Calculated properties

Calculations on the Nd-Pt compound Nd3Pt2 (R-3) with r²SCAN yield an enthalpy of formation of -1.03 eV atom⁻¹.